Simulation summary

formula	system	functional	result
gaseous Ni(acac)	name: (acetylacetonato)nickel	ωB97M-V//ωB97X-D3(BJ)	Ni 3d weight in the hole orbital created by vertical ionization 85 %; Ni 4s weight in the hole orbital created by vertical ionization 13 %; √⟨r²⟩ of the orbital emptied upon vertical ionization 0.9 Å
gaseous Ni(PF3)	name: (trifluorophosphine)nickel	ωB97M-V//ωB97X-D3(BJ)	Ni 3d weight in the hole orbital created by vertical ionization 77 %; Ni 4s weight in the hole orbital created by vertical ionization 18 %; √⟨r²⟩ of the orbital emptied upon vertical ionization 1.1 Å
gaseous Ni(EtCp)	name: (ethylcyclopentadienyl)nickel	ωB97M-V//ωB97X-D3(BJ)	Ni 3d weight in the hole orbital created by vertical ionization 67 %; C 2p weight in the hole orbital created by vertical ionization 29 %; contribution from outside the free atoms' occupied shells to the orbital emptied by vertical ionisation 4 %; √⟨r²⟩ of the orbital emptied upon vertical ionization 1.4 Å
gaseous Ni(MeCp)(allyl)	name: (allyl)(methylcyclopentadienyl)nickel	ωB97M-V//ωB97X-D3(BJ)	Ni 3d weight in the hole orbital created by vertical ionization 61 %; C 2p weight in the hole orbital created by vertical ionization 35 %; √⟨r²⟩ of the orbital emptied upon vertical ionization 1.5 Å